Calculated properties

With rev-vdW-DF2, we obtain for rock-salt cadmium oxide a D(E) averaged from about 0.2 eV below to about 0.2 eV above EF of 0.265 states/eV per atom, a mean magnitude of the group velocity on the Fermi surface of 2.219 10⁵ m/s, a G_Hill of 47.04 GPa, an aggregate Young's modulus Y (VRH) of 126.2 GPa, a C11 of 199.2 GPa and a C12 of 98.64 GPa.

Calculations on Dy2S2Te in I4/mmm, no. 139 with PET-OMat-S (machine-learned potential) yield a formation energy from the elements of -1.6 eV/atom.

With DFT-HSE06, we obtain for TaTi4S6Se4 in P3m1, no. 156 (on the lattice of TaSn4S6Se4) a calculated band gap of 0.0 eV.

Calculations on WPd5Te in P4/mmm, no. 123 with DFT-PBEsol yield a D(E) averaged from about 0.4 eV below to about 0.4 eV above EF of 0.803 states/eV per atom.

Calculations on PbTa2O2F8 in P-1, no. 2 with HSE06+BSE yield an Eb^exc of the direct-exciton ground state of 2.588 eV, an E_opt (first bright exciton) of 4.684 eV and a refractive index at 589 nm including excitonic effects of 1.793.

With DFT-PBEsol, we obtain for CrAuSe4 in P2/m, no. 10 (spins up-up-down) a mean nearest-neighbour distance of 2.479 Å.

With DFT-r2SCAN, we obtain for HfNiGa in P-62m, no. 189 (+1.5% biaxial strain in the (0001) plane) a lattice parameter along the a axis of 6.918 Å, a cell length c of 3.325 Å, a density of 11.10 g/cc, a mean nearest-neighbour distance of 2.565 Å, a shortest center-to-vertex distance in the Ni coordination polyhedron of 2.462 Å and a maximum distance from Ni to its first-shell neighbors of 2.767 Å.

With DFT-PBEsol, we obtain for vanadium dioxide(R) (spins parallel) a lattice parameter along the a axis of 4.540 Å, a cell length c of 2.806 Å, a density of 4.762 g/cc and a mean nearest-neighbour distance of 1.907 Å. Experiment gives VO2 (rutile, P42/mnm) a = 4.555, c = 2.851 Å (metallic phase, above 340 K transition). Experiment gives VO2 (tetragonal, P42/mnm) a density of 4.65 g/cm³ (theoretical density).

Calculations on HfRuNiSi2 in Cccm, no. 66 with DFT-PBEsol yield a formation energy from the elements of -0.8 eV/atom.

With rev-vdW-DF2, we obtain for rock-salt magnesium oxide a B0 of 159 GPa. Experiment gives it a bulk modulus of 162 GPa (periclase, 298 K).

With DFT-PBEsol, we obtain for TaZr2Ru4Ge2Si2 in Immm, no. 71 (remark: without LO-TO splitting) a highest phonon wavenumber at q = 0 (without LO–TO splitting) of 447 cm⁻¹.

Calculations on Sc4Sb2PS in P4/mmm, no. 123 with r²SCAN+SOC yield an average volume per atom of 22 Å^3/atom.

With rev-vdW-DF2, we obtain for Ta5Al in C2/m, no. 12 a calculated band gap of 0.0 eV.

Calculations on Sc4GeTe3 in Cmmm, no. 65 (Immm order with 42% unlike pairs) with DFT-r2SCAN yield a formation energy from the elements of -1.3 eV/atom.

With DFT-PBEsol, we obtain for CuSnF6 in I4/m a net spin moment of 0.1 μ_B/atom.

Calculations on Mn6C in P-31m, no. 162 with DFT (LDA) yield a D(E) averaged from about 0.2 eV below to about 0.2 eV above EF of 0.971 states/eV per atom.